Simulation summary

r2SCAN gives ZnAl₂SiN₄ (Pm) a mean distance from the Si site to its 4 nearest neighbours of 1.776 Å. PBEsol gives Cu₂SiSeS₂ (Cc) a mean distance from the Si site to its 4 nearest neighbours of 2.217 Å. r2SCAN predicts that Cu₄Si₂SeSTe₄ (Cm) has a mean distance from the Si site to its 4 nearest neighbours of 2.460 Å.